Q: What does r2SCAN give for CoCu3Au4In4 (P2/m)?
A: The mean distance from Cu to its 10 nearest neighbours is 2.687 Å and the mean distance from Co to its 10 nearest neighbours is 2.666 Å.

Q: What does r2SCAN give for CaCu₃AuAl₈ (C2/m)?
A: The mean distance from Cu to its 10 nearest neighbours is 2.624 Å and the mean distance from Au to its 10 nearest neighbours is 2.679 Å.

Task: estimate the r2SCAN result for Au₆MgCu₇ (Amm2).
Answer: mean distance from Cu to its 10 nearest neighbours 2.671 Å

Task: estimate the r2SCAN result for MnCuFeGe₃ (Imma).
Answer: mean distance from Cu to its 10 nearest neighbours 2.541 Å